formula  space group  method  remark  theoretical band gap [eV]
Hf₉Co₁₁  No. 87  HISS  doubtful: the run may have ended in a false, metastable or unconverged electronic or spin state  0.00